Compound; Space group; Case; Theory; Remark; Result; observed
SnSb3; R-3m; (10-11) surface, 12.3 Å film; DFT-HSE06; -; calculated bandgap 0.00 eV; -
monoclinic La₂Ag₃Cu₂; C2/m; neutral La vacancy (V_{La}), 28-atom cell; N12; -; N(E) within ~0.4 eV of EF 0.683 states/eV per atom; -
orthorhombic Zr₂Hf₄SeS; Amm2; -; PET-OMat-S (machine-learned potential); -; V/N 19.8 Å³/atom; -
YSc7N8; Fm-3m; neutral Y-on-Sc antisite (site 1 of 2), 32-atom cell; HISS; -; "calculated largest eigenvalue gap in the neighborhood of the Fermi level 1.425 eV; calculated E_LUMO − E_HOMO 1.425 eV"; -
orthorhombic TiTaMo₂; Cmcm; (0 0 1)-oriented surface, 6.7 Å film; DFT-HSE06; -; work function 4.79 eV; -
corundum-type gallium oxide; -; -; RS-DDH; -; "calculated largest eigenvalue gap in the neighborhood of the Fermi level 5.335 eV; calculated E_LUMO − E_HOMO 5.335 eV"; band gap 5.1 eV (α, corundum)
rhombohedral SrCuBi; R3m; (112̄0)-oriented surface, 6.9 Å film; DFT-HSE06; -; calculated Eg^dir 0.393 eV; -
Ca3Pt7Zn2; C2/m; neutral Zn vacancy, 36-atom cell, from the pure elements; DFT-HSE06; doubtful: it includes the strain energy of another functional's geometry; E_form 1.69 eV; -
hexagonal Mg₄IrPtAl₂; P6̄m2; (112̄0)-oriented surface, 8.6 Å film; DFT-r2SCAN; -; N(E) within ~0.2 eV of EF 0.543 states/eV per atom; -
Ba3MoO6; P21/c; Sr substituting for Ba (6-fold site), 1 in 12; DFT-HSE06; -; "⟨d⟩ from the doped site to its 6 NNs 2.436 Å; volume change per atom -3.051 %"; -
MgZrNi2; -; (110) film, about 9 Å thick; DFT-PBEsol; -; work function 3.91 eV; -
RbNaSe; P4/nmm; -; DFT-r2SCAN; -; "lattice parameter a 4.873 Å; c lattice constant 7.833 Å"; -